Simulation summary

* Cd₃Zn₂Se₂Te₃ (R3m): PBEsol (remark: without LO-TO splitting) highest Γ-point phonon frequency 217 cm⁻¹
* ZnSnBi₂ (I4̄2d), +1.5% uniaxial strain along [001], other dimensions held: PBEsol (remark: without LO-TO splitting) highest Γ-point phonon frequency 167 cm⁻¹
* V2CuSi (P4/mmm): PET-OMat-S (machine-learned potential) (remark: without LO-TO splitting) highest Γ-point phonon frequency 347 cm⁻¹
* YCd2SbO6 (R3): HSE06 (remark: without LO-TO splitting) highest Γ-point phonon frequency 723 cm⁻¹
* VCr2 (Fd-3m): PBEsol (remark: without LO-TO splitting) highest Γ-point phonon frequency 475 cm⁻¹
* YCrF₆ (R3̄): HSE06 (remark: without LO-TO splitting) highest Γ-point phonon frequency 649 cm⁻¹
* Mg₃ZnSi₂O₈ (Cm), +2% uniaxial strain along [001]: MACE-MPA-0 (machine-learned potential) (remark: without LO-TO splitting) highest Γ-point phonon frequency 786 cm⁻¹
* SrLa (P4/nmm): MACE-MPA-0 (machine-learned potential) (remark: without LO-TO splitting) highest Γ-point phonon frequency 109 cm⁻¹